Calculated properties

Q: What does HSE06 ΔSCF on r2SCAN+rVV10 geometries give for a surface O atom (bonded to 5 Al; 2.2 Å below the adsorbate-free surface's top heavy atom) beside reacted ZnEt2 (split into C2H5Zn (on O) and C2H5 (on Al)) on clean α-Al₂O₃(0001) (surface coverage 0.73 nm⁻²) (remark: its lab check passed, but had no case like this; other products may be lower)?
A: The O 1s core-level binding energy (CLBE, from the surface's pre-adsorption vacuum level, aligned to one measured peak) is 535.61 eV and the O 1s CLS relative to the substrate component is 0.37 eV.

Task: estimate the hybrid DFT (HSE06) result for wurtzite AlN with a Sc cation site fraction of 41.7% and every dopant column along c fully occupied (unstrained single-domain Al₂₈Sc₂₀N₄₈ supercell).
Answer: e33 2.98 C/m2, e31 -0.80 C/m2, e15 -0.21 C/m2 and effective e31 of a clamped film -3.04 C/m2

Task: estimate the detailed balance with unit sticking on RPBE//rev-vdW-DF2 result for adsorbed AlF on Al/Co-terminated CoAl(110) (remark: the same calculation in rev-vdW-DF2 missed its lab check on binding energies).
Answer: log10 of the thermal desorption rate constant k_des in s⁻¹ at 200 °C -10.5, log10 of the thermal desorption rate constant k_des in s⁻¹ at 300 °C -6.0 and log10 of the thermal desorption rate constant k_des in s⁻¹ at 400 °C -2.8

Task: estimate the scalar-relativistic LDA result for the lutetium–osmium neutral-atom pair in isolation (lowest state found, E(AB) − E(A) − E(B)) (remark: not checked against measurements; lacks spin-orbit coupling, which matters here).
Answer: interaction potential at an internuclear distance of 1.8 Å -2.170 eV and interaction potential at an internuclear distance of 2 Å -4.886 eV